First-principles data

Formula	Space group	System	Functional	Remark	Result	measured
cinnabar-type CdTe	-	-	DFT-PBE	-	stiffness matrix element C44 16.54 GPa; VRH Poisson's ratio 0.324; vL (polycrystal) 3.089 km s⁻¹; polycrystalline transverse sound velocity 1.578 km s⁻¹; Debye temperature ΘD from the average sound velocity 165.3 K	CdTe (cubic, F-43m): Debye temperature = 160 K; CdTe (zincblende, F-43m): Poisson's ratio = 0.41, longitudinal speed of sound = 3.4 km/s (300 K), transverse speed of sound = 1.7 km/s (300 K)
HgSSeZn	#156	-	PET-OMAD-S (machine-learned potential)	-	V/N 23.7 Å³ per atom	-
Al2As2GaP	#156	uniaxial strain ∥ [0001]: -1%	GW (G₀W₀@LDA)	-	calculated smallest direct gap 2.000 eV	-
Ba2CoO6V	#164	-	PBE+U	-	V/N 13.8 Å³ per atom	-
Al10RuTi5	#99	-	DFT-PBEsol	-	N(E) within ~0.4 eV of EF 0.534 states/eV per atom	-
Al2C4Hf3Nb3	#156	-	DFT-r2SCAN	-	V/N 14.3 Å³ per atom	-
NaPb	#221	-	DFT-PBE	-	formation energy -0.14 eV per atom	NaPb (I41/acd): formation enthalpy = -11 kcal/mol, or -0.239 eV/atom (298 K)
AsNbO4	#52	-	DFT-PBEsol	doubtful	mh* (harmonic average over directions) 3.422 m₀	-